formula, case, method, remark, result
low-density a-InGaZnO4 model with ρ = 5.24 g·cm⁻³, "O atom (of a hydroxyl; neighbours Ga at 1.86 Å (which has 4 O), Ga at 1.93 Å (4 O); H at 0.997 Å; 1.0 Å from the defect) at interstitial H (charge +1; as a hydroxyl; nearest metals Ga at 2.4 Å, Ga at 2.5 Å, Zn at 2.9 Å, Zn at 3.1 Å and Ga at 3.2 Å)", DFT-r2SCAN, such values missed their lab check; a learned potential made the glass, quadrupole coupling C_Q of ¹⁷O 7.56 MHz; field-gradient asymmetry η 0.42
amorphous In-Ga-Zn oxide (In:Ga:Zn = 1:2:1), "O atom (bonded to 1 In, 1 Ga and 1 Zn; 2.57 Å from the defect) at an O vacancy holding two H (charge 0; as two H on metals; the missing O was bonded to 1 In, 2 Ga and 1 Zn; nearest metals Ga at 1.8 Å, Ga at 2.1 Å, In at 2.1 Å, Zn at 2.6 Å and Zn at 3.6 Å)", HSE06 on r²SCAN geometries, such values missed their lab check; a learned potential made the glass, quadrupole coupling C_Q of ¹⁷O 4.86 MHz